Computed values

compound, symmetry, system, functional, remark, result
Br/Ge(111) at a coverage of one Br on every top-layer Ge atom, -, "etch step (*Ge)3GeBr + H(g) → (*Ge)2GeHBr + *Ge• (H• breaking the Ge-Ge back bond), 1.25 nm² cell", HSE06-D3(BJ)//r2SCAN+rVV10, not checked against measurements; its electronic state is in doubt, reaction energy from separated reactants to product -0.51 eV
InP (indium phosphide), -, "Al_i migration, path: the lowest for long-range travel, charge +1", HSE06, a rival form or path lies close; the same calculation in r2SCAN missed its lab check, "activation volume for migration (positive when the barrier increases with pressure) -4.9 Å3; strain derivative of the migration barrier for biaxial strain in the (001) plane (tensile positive) 20 meV/%; (∂E_m/∂ε)_min over orientations, uniaxial stress along [110], tension positive -24 meV/%; (∂E_m/∂ε)_max over orientations, uniaxial stress along [110], tension positive 43 meV/%"
CoFe, Pm-3m, "in shear on (110) along [001], other stresses relaxed", GGA-PBEsol, -, stored elastic energy under 1.4% shear deformation 1.0 meV atom⁻¹; stored elastic energy under 3.5% shear deformation 6.1 meV atom⁻¹; stored elastic energy under 7% shear deformation 24.1 meV atom⁻¹; stored elastic energy under 10.5% shear deformation 52.8 meV atom⁻¹; stored elastic energy under 14% shear deformation 90.4 meV atom⁻¹; stored elastic energy under 17.5% shear deformation 134.9 meV atom⁻¹
"the aqueous oxidation of the Si-H bond of SiH-H on an edge of a ten-atom cage cut from silicon and capped with H, as on a (100) face (a cluster model of silicon) by H2O2 with HCl", -, "3 further explicit waters, etchant at 1 mol/L, its parts already together, one-step oxidation", ωB97M-V/SMD//B3LYP-D4, "this method missed its lab check; probably too high, as this functional overestimates saddles with a long O-O bond", "electronic energy of the transition state relative to the separated reactants (Si-O forms, H-O forms, Si-H breaks, O-O breaks and H transfer) 95.6 kJ/mol"